1. GaAlAs2 (P41212): r2SCAN+rVV10 density 4.30 g/cm³, energy above competing phases 92 meV/atom, cohesive energy 3.66 eV/atom
2. BiAsO3 (P2_12_12_1): r²SCAN density 7.20 g/cm³, energy above competing phases 51 meV/atom, cohesive energy 4.03 eV/atom
3. γ-GaSe: r2SCAN+rVV10 density 5.02 g/cm³, energy above competing phases -91 meV/atom, cohesive energy 3.53 eV/atom; vs lab value: GaSe (hexagonal, layered): density 5.03 g/cm³
4. Zr15N16 (Im-3m): r²SCAN density 6.92 g/cm³, energy above competing phases 17 meV/atom, cohesive energy 7.12 eV/atom, states at Fermi level 0.34 per eV per atom
5. Ca4Pb4FeAl3V4O24 (P-43m): HSE06 density 6.53 g/cm³, energy above competing phases 170 meV/atom
6. MoSi62As (R3m): r²SCAN density 2.45 g/cm³, energy above competing phases 68 meV/atom, cohesive energy 4.61 eV/atom
7. KNaWMo2O10 (P2_12_12_1): r2SCAN+U+rVV10 density 4.76 g/cm³
8. Ba3Ca3IrGa2 (P-62m): r²SCAN density 4.68 g/cm³, energy above competing phases 106 meV/atom, cohesive energy 3.08 eV/atom, states at Fermi level 0.75 per eV per atom
9. SrBe3O4 (P-62c): r²SCAN density 3.65 g/cm³, energy above competing phases -10 meV/atom, cohesive energy 6.06 eV/atom
10. CdSnS2 (R-3m): r2SCAN+rVV10 density 5.53 g/cm³, energy above competing phases 85 meV/atom, cohesive energy 3.31 eV/atom
11. TaW3 (C2/m): r²SCAN density 18.62 g/cm³, energy above competing phases 2 meV/atom, cohesive energy 8.06 eV/atom, states at Fermi level 0.34 per eV per atom
12. SrWO4 (P2_1/c): r²SCAN density 5.92 g/cm³, energy above competing phases 65 meV/atom, cohesive energy 6.35 eV/atom; vs lab value: SrWO4 (tetragonal, I41/a): density 6.372 g/cm³ (X-ray)
13. BiBO3 (P2_1/c): r²SCAN density 6.78 g/cm³, energy above competing phases 0 meV/atom
14. Zn2GeO4 (P4122): r²SCAN density 6.11 g/cm³, energy above competing phases -29 meV/atom, cohesive energy 4.35 eV/atom; vs lab value: Zn2GeO4 (R-3): density 4.823 g/cm³
15. Zr2O3Se (P4/nmm): r2SCAN+rVV10 density 6.14 g/cm³, energy above competing phases 30 meV/atom, cohesive energy 7.08 eV/atom
16. TiP2 (I4/mcm): r²SCAN density 4.03 g/cm³, energy above competing phases 35 meV/atom, cohesive energy 4.67 eV/atom, states at Fermi level 0.16 per eV per atom; vs lab value: TiP2 (phase not stated): density 4.272 g/cm³ (X-ray)
17. TaB (I41/amd): r²SCAN density 14.18 g/cm³, energy above competing phases 22 meV/atom, cohesive energy 7.94 eV/atom, states at Fermi level 0.22 per eV per atom; vs lab value: TaB (orthorhombic, Cmcm): density 14.29 g/cm³ (theoretical density)
18. CaCo3O6 (Cmcm): r²SCAN density 4.71 g/cm³, energy above competing phases -23 meV/atom, cohesive energy 5.07 eV/atom, states at Fermi level 0.23 per eV per atom
19. Ti3VC3N (I4_132): r²SCAN density 5.27 g/cm³, energy above competing phases 19 meV/atom, cohesive energy 6.93 eV/atom, states at Fermi level 0.30 per eV per atom
20. LaInSb (P4/nmm): r2SCAN+rVV10 density 6.47 g/cm³, energy above competing phases 44 meV/atom, cohesive energy 4.19 eV/atom, states at Fermi level 0.26 per eV per atom
21. HgZn6O7 (P6_3): r2SCAN+rVV10 density 6.77 g/cm³, energy above competing phases 33 meV/atom, cohesive energy 3.66 eV/atom
22. Ca3In2P4 (C2/c): r²SCAN density 3.49 g/cm³, energy above competing phases 45 meV/atom, cohesive energy 3.71 eV/atom
23. TmTaO4 (P2/c): r²SCAN density 9.67 g/cm³
24. Zn12As7Te2 (Cm): r²SCAN density 5.65 g/cm³, energy above competing phases 29 meV/atom, cohesive energy 2.27 eV/atom, states at Fermi level 0.17 per eV per atom